DFT results

Calculations on monoclinic ordered Sn0.5Ge0.5Se (space group Pm) with LDA yield a ΔEf of -0.3 eV per atom. With vdW-DF-cx, we obtain for orthorhombic Ta2CN (space group Imm2) (remark: doubtful: it includes the strain energy of another functional's geometry) a ΔEf of -0.9 eV per atom.